Computed values

r²SCAN predicts that Ge2HfSc2 in P4/mbm, tetragonal has a ratio of absorption cross-section to particle volume for a small sphere suspended in water at wavelengths of 400 to 700 nm of 15 μm²/μm³ and a ratio of absorption cross-section to particle volume for a small sphere suspended in water at wavelengths of 700 to 1350 nm of 7.9 μm²/μm³.
r²SCAN predicts that GeMg2Pd5Si2 in P4/mbm, tetragonal has a ratio of absorption cross-section to particle volume for a small sphere suspended in water at wavelengths of 400 to 700 nm of 25 μm²/μm³ and a ratio of absorption cross-section to particle volume for a small sphere suspended in water at wavelengths of 700 to 1350 nm of 4.2 μm²/μm³.
r²SCAN gives AgHfIn2 in P4/mmm, tetragonal a ratio of absorption cross-section to particle volume for a small sphere suspended in water at wavelengths of 400 to 700 nm of 14 μm²/μm³ and a ratio of absorption cross-section to particle volume for a small sphere suspended in water at wavelengths of 700 to 1350 nm of 5.6 μm²/μm³.
r²SCAN gives AgCa5Pt2 in I4/mcm, tetragonal a ratio of absorption cross-section to particle volume for a small sphere suspended in water at wavelengths of 400 to 700 nm of 36 μm²/μm³ and a ratio of absorption cross-section to particle volume for a small sphere suspended in water at wavelengths of 700 to 1350 nm of 6.9 μm²/μm³.
r²SCAN gives BiRuSc2 in P4/mmm, tetragonal a ratio of absorption cross-section to particle volume for a small sphere suspended in water at wavelengths of 400 to 700 nm of 13 μm²/μm³ and a ratio of absorption cross-section to particle volume for a small sphere suspended in water at wavelengths of 700 to 1350 nm of 5.1 μm²/μm³.
r²SCAN predicts that Al4Co2NiPd in R-3m, rhombohedral has a ratio of absorption cross-section to particle volume for a small sphere suspended in water at wavelengths of 400 to 700 nm of 17 μm²/μm³ and a ratio of absorption cross-section to particle volume for a small sphere suspended in water at wavelengths of 700 to 1350 nm of 11 μm²/μm³.
r²SCAN predicts that CaGeMg2 in P4/nmm, tetragonal has a ratio of absorption cross-section to particle volume for a small sphere suspended in water at wavelengths of 400 to 700 nm of 13 μm²/μm³ and a ratio of absorption cross-section to particle volume for a small sphere suspended in water at wavelengths of 700 to 1350 nm of 7.4 μm²/μm³.
r²SCAN predicts that La2Rh2Zn in P4/mbm has a ratio of absorption cross-section to particle volume for a small sphere suspended in water at wavelengths of 400 to 700 nm of 15 μm²/μm³ and a ratio of absorption cross-section to particle volume for a small sphere suspended in water at wavelengths of 700 to 1350 nm of 4.3 μm²/μm³.
r²SCAN predicts that Cu4La3Zn4 in Immm, orthorhombic has a ratio of absorption cross-section to particle volume for a small sphere suspended in water at wavelengths of 400 to 700 nm of 28 μm²/μm³ and a ratio of absorption cross-section to particle volume for a small sphere suspended in water at wavelengths of 700 to 1350 nm of 3.5 μm²/μm³.
r²SCAN gives CuInZr2 in I4/mmm, tetragonal a ratio of absorption cross-section to particle volume for a small sphere suspended in water at wavelengths of 400 to 700 nm of 15 μm²/μm³ and a ratio of absorption cross-section to particle volume for a small sphere suspended in water at wavelengths of 700 to 1350 nm of 5.7 μm²/μm³.
r²SCAN gives Al2Ge2La in P-3m1, trigonal a ratio of absorption cross-section to particle volume for a small sphere suspended in water at wavelengths of 400 to 700 nm of 10 μm²/μm³ and a ratio of absorption cross-section to particle volume for a small sphere suspended in water at wavelengths of 700 to 1350 nm of 8.1 μm²/μm³.
r2SCAN+rVV10 predicts that LaOSe2Sn in P4/nmm, tetragonal has a ratio of absorption cross-section to particle volume for a small sphere suspended in water at wavelengths of 400 to 700 nm of 12 μm²/μm³ and a ratio of absorption cross-section to particle volume for a small sphere suspended in water at wavelengths of 700 to 1350 nm of 13 μm²/μm³.
r²SCAN gives Co2Fe3 in I4/mmm, tetragonal a ratio of absorption cross-section to particle volume for a small sphere suspended in water at wavelengths of 400 to 700 nm of 14 μm²/μm³ and a ratio of absorption cross-section to particle volume for a small sphere suspended in water at wavelengths of 700 to 1350 nm of 6.0 μm²/μm³.
r²SCAN predicts that As2Pd2Yb in I4/mmm, tetragonal has a ratio of absorption cross-section to particle volume for a small sphere suspended in water at wavelengths of 400 to 700 nm of 19 μm²/μm³ and a ratio of absorption cross-section to particle volume for a small sphere suspended in water at wavelengths of 700 to 1350 nm of 9.1 μm²/μm³.
r²SCAN gives C5Ni3Sr4 in C2/m, monoclinic a ratio of absorption cross-section to particle volume for a small sphere suspended in water at wavelengths of 400 to 700 nm of 19 μm²/μm³ and a ratio of absorption cross-section to particle volume for a small sphere suspended in water at wavelengths of 700 to 1350 nm of 7.6 μm²/μm³.
r²SCAN predicts that D022 NbPd3 in I4/mmm, tetragonal has a ratio of absorption cross-section to particle volume for a small sphere suspended in water at wavelengths of 400 to 700 nm of 6.0 μm²/μm³ and a ratio of absorption cross-section to particle volume for a small sphere suspended in water at wavelengths of 700 to 1350 nm of 2.9 μm²/μm³.
r²SCAN gives Au4CuSc5 in P4/mmm, tetragonal a ratio of absorption cross-section to particle volume for a small sphere suspended in water at wavelengths of 400 to 700 nm of 26 μm²/μm³ and a ratio of absorption cross-section to particle volume for a small sphere suspended in water at wavelengths of 700 to 1350 nm of 9.2 μm²/μm³.
r2SCAN+rVV10 predicts that InSb4Te7 in P-3m1, trigonal has a ratio of absorption cross-section to particle volume for a small sphere suspended in water at wavelengths of 400 to 700 nm of 7.4 μm²/μm³ and a ratio of absorption cross-section to particle volume for a small sphere suspended in water at wavelengths of 700 to 1350 nm of 2.3 μm²/μm³.
r2SCAN+rVV10 predicts that Ag2Cl9PdRb3 in P-3m1, trigonal has a ratio of absorption cross-section to particle volume for a small sphere suspended in water at wavelengths of 400 to 700 nm of 32 μm²/μm³ and a ratio of absorption cross-section to particle volume for a small sphere suspended in water at wavelengths of 700 to 1350 nm of 21 μm²/μm³.
r²SCAN predicts that In4Y3Zn2 in C2/m, monoclinic has a ratio of absorption cross-section to particle volume for a small sphere suspended in water at wavelengths of 400 to 700 nm of 14 μm²/μm³ and a ratio of absorption cross-section to particle volume for a small sphere suspended in water at wavelengths of 700 to 1350 nm of 6.1 μm²/μm³.
r²SCAN gives BaPd2Cu3 in P6/mmm a ratio of absorption cross-section to particle volume for a small sphere suspended in water at wavelengths of 400 to 700 nm of 19 μm²/μm³ and a ratio of absorption cross-section to particle volume for a small sphere suspended in water at wavelengths of 700 to 1350 nm of 6.8 μm²/μm³.
r²SCAN gives Co2Pt2Zr7 in Imm2, orthorhombic a ratio of absorption cross-section to particle volume for a small sphere suspended in water at wavelengths of 400 to 700 nm of 14 μm²/μm³ and a ratio of absorption cross-section to particle volume for a small sphere suspended in water at wavelengths of 700 to 1350 nm of 4.3 μm²/μm³.
r²SCAN predicts that Ca2Ag5Zn4 in Immm has a ratio of absorption cross-section to particle volume for a small sphere suspended in water at wavelengths of 400 to 700 nm of 23 μm²/μm³ and a ratio of absorption cross-section to particle volume for a small sphere suspended in water at wavelengths of 700 to 1350 nm of 3.4 μm²/μm³.
r²SCAN gives AgCaPd2 in P4/mmm, tetragonal a ratio of absorption cross-section to particle volume for a small sphere suspended in water at wavelengths of 400 to 700 nm of 18 μm²/μm³ and a ratio of absorption cross-section to particle volume for a small sphere suspended in water at wavelengths of 700 to 1350 nm of 7.1 μm²/μm³.
r²SCAN predicts that AuGa4Pt3Sr2 in P-4m2, tetragonal has a ratio of absorption cross-section to particle volume for a small sphere suspended in water at wavelengths of 400 to 700 nm of 27 μm²/μm³ and a ratio of absorption cross-section to particle volume for a small sphere suspended in water at wavelengths of 700 to 1350 nm of 4.7 μm²/μm³.
r²SCAN predicts that C2Ge2NbTi3 in P3m1, trigonal has a ratio of absorption cross-section to particle volume for a small sphere suspended in water at wavelengths of 400 to 700 nm of 13 μm²/μm³ and a ratio of absorption cross-section to particle volume for a small sphere suspended in water at wavelengths of 700 to 1350 nm of 6.2 μm²/μm³.
r²SCAN gives Cl2Cu4La5O4P4 in I4/mmm, tetragonal a ratio of absorption cross-section to particle volume for a small sphere suspended in water at wavelengths of 400 to 700 nm of 11 μm²/μm³ and a ratio of absorption cross-section to particle volume for a small sphere suspended in water at wavelengths of 700 to 1350 nm of 4.5 μm²/μm³.
r²SCAN gives AgPtO3 in R-3 a ratio of absorption cross-section to particle volume for a small sphere suspended in water at wavelengths of 400 to 700 nm of 9.3 μm²/μm³ and a ratio of absorption cross-section to particle volume for a small sphere suspended in water at wavelengths of 700 to 1350 nm of 17 μm²/μm³.
r²SCAN predicts that Al5HfRu6 in Immm, orthorhombic has a ratio of absorption cross-section to particle volume for a small sphere suspended in water at wavelengths of 400 to 700 nm of 18 μm²/μm³ and a ratio of absorption cross-section to particle volume for a small sphere suspended in water at wavelengths of 700 to 1350 nm of 8.3 μm²/μm³.
r²SCAN predicts that NbWB in Cmcm has a ratio of absorption cross-section to particle volume for a small sphere suspended in water at wavelengths of 400 to 700 nm of 11 μm²/μm³ and a ratio of absorption cross-section to particle volume for a small sphere suspended in water at wavelengths of 700 to 1350 nm of 4.5 μm²/μm³.
r²SCAN gives AlCoCuNi in F-43m, cubic a ratio of absorption cross-section to particle volume for a small sphere suspended in water at wavelengths of 400 to 700 nm of 24 μm²/μm³ and a ratio of absorption cross-section to particle volume for a small sphere suspended in water at wavelengths of 700 to 1350 nm of 4.4 μm²/μm³.
r2SCAN+rVV10 predicts that HgLi3Sb4Sr2 in P-4m2, tetragonal has a ratio of absorption cross-section to particle volume for a small sphere suspended in water at wavelengths of 400 to 700 nm of 13 μm²/μm³ and a ratio of absorption cross-section to particle volume for a small sphere suspended in water at wavelengths of 700 to 1350 nm of 11 μm²/μm³.